Calculations on Zn2SbMn3O8 (R-3m) with rev-vdW-DF2 (remark: not the ground state) yield a net magnetic moment μ of 0.99 μB per atom. With r2SCAN+SOC, we obtain for intermetallic Ru₅CoNi₂ (No. 139) (16 GPa) a net magnetic moment μ of 0.26 μB per atom. Calculations on intermetallic CrAl (No. 221) with PBEsol+SOC (remark: not the ground state) yield a net magnetic moment μ of 1.33 μB per atom. Calculations on intermetallic Mn₂Co₃PtNi₂ (No. 25) with DFT-LDA yield a net magnetic moment μ of 1.30 μB per atom. Calculations on intermetallic Co₄PtNi₄ (No. 139) (uniaxial ε_[100] = +2.4%, ε⊥ = 0) with GGA-PBEsol yield a net magnetic moment μ of 1.06 μB per atom. With AM05, we obtain for copper molybdate-III ((001) biaxial strain, ε = +2%) a net magnetic moment μ of 0.00 μB per atom. Calculations on WCrSi₄C₆ (No. 156) with r2SCAN meta-GGA yield a net magnetic moment μ of 0.17 μB per atom. With vdW-DF-C09, we obtain for manganese germanium nitride (No. 166) (remark: not the ground state) a net magnetic moment μ of 0.00 μB per atom. With HSE06 hybrid DFT, we obtain for gadolinium palladium phosphide (GdPd₂P₂) (No. 139) a net magnetic moment μ of 1.41 μB per atom. With GGA-PBEsol, we obtain for zirconium manganese germanide (ZrMnGe) (No. 139) (uniaxial strain ∥ [001]: +2.25%) a net magnetic moment μ of 0.61 μB per atom. With LDA (VWN), we obtain for potassium iron oxide (KFeO₃) (No. 221) a net magnetic moment μ of 0.79 μB per atom. With LAK, we obtain for lanthanum nickel tin oxide (La₂NiSnO₆) (No. 123) (3 GPa) a net magnetic moment μ of 0.20 μB per atom.